{"compound": "MoIr2Co", "space_group": "I4/mmm", "method": "r²SCAN", "ΔE_f [eV atom⁻¹]": -0.2}
{"compound": "V3CrAl2C2", "space_group": "P3m1", "method": "SevenNet-l3i5 (machine-learned potential)", "ΔE_f [eV atom⁻¹]": -0.5}